DFT results

Q: What does GAM give for ordered In₀.₅Al₀.₅Ag₃ [P4/mmm, #123]?
A: The calculated E_gap is 0.00 eV.

Task: estimate the DFT-HSE06 result for AgCNSe [Pnnm, #58] (biaxial ε_∥ = +1.2%, (010) plane).
Answer: calculated E_gap 3.09 eV

Task: estimate the DFT-r2SCAN result for TlInCdGeTe₄ [I222, #23] (keeping the TlInCdGeSe₄ lattice).
Answer: calculated E_gap 0.00 eV

Q: What does DFT-HSE06 give for Y₂ZrC₃ [P-3m1, #164] (keeping the Y₂ZrN₃ lattice)?
A: The calculated E_gap is 0.00 eV.

Task: estimate the DFT-HSE06 result for CaPd₅ [F-43m, #216].
Answer: calculated E_gap 0.00 eV

Task: estimate the DFT-HSE06 result for Sr₂Mg₂ZnHg₃Si₄ [P1, #1].
Answer: calculated E_gap 0.00 eV

Task: estimate the DFT (LDA) result for Au₆InSb [Pmm2, #25] (+3% [100] uniaxial strain, lateral dimensions fixed).
Answer: calculated E_gap 0.00 eV

Q: What does GLLB-SC give for CaPbSn2Te4 [Imma] (Imma order with 62% unlike pairs)?
A: The calculated E_gap is 0.54 eV.